| Crystal | System | Method | Remark | Reaction energy (from the separated reactants to the product) [eV] |
|---|---|---|---|---|
| otherwise Cl-terminated Si(001)-(2×1) | reaction BH3(g) → BH2* + H* (dissociative adsorption) at the two atoms of one dimer (bare Si and bare Si), 2.36 nm² surface cell | HSE06-D3(BJ)//r2SCAN+rVV10 with a CCSD(T) cluster correction | not checked against measurements | -2.15 |